DFT results

Compound, Case, Theory, Remark, Elastic constant C44 [GPa], Elastic constant C55 [GPa], Elastic constant C66 [GPa]
orthorhombic Pca2₁ ZrO₂, "film orientation (111), biaxial strain -3%, domain state: single, tensor axes: 1 = long axis, 3 = P direction from the fluorite reference", r2SCAN+rVV10, not checked against measurements, 92, 103, 141